{"formula": "BaY2PtO5", "sg": "P4/mbm, No. 127", "case": "at 600 K", "xc": "r²SCAN", "50% thermal conductivity accumulation frequency at 100 nm grain size [cm^-1]": 89, "90% thermal conductivity accumulation frequency at 100 nm grain size [cm^-1]": 602}
{"formula": "BaLaZrN3", "sg": "P21/m", "case": "at 300 K", "xc": "r²SCAN", "50% thermal conductivity accumulation frequency at 100 nm grain size [cm^-1]": 72, "90% thermal conductivity accumulation frequency at 100 nm grain size [cm^-1]": 319}